Computed values

crystal  symmetry  method  remark  result
Ir4Zn3Sn  #139  SevenNet-0 (machine-learned potential)  -  volume 14.8 Å^3/atom
K2MnF5  #123  SOGGA11  not the ground state  calculated band gap Eg 0.00 eV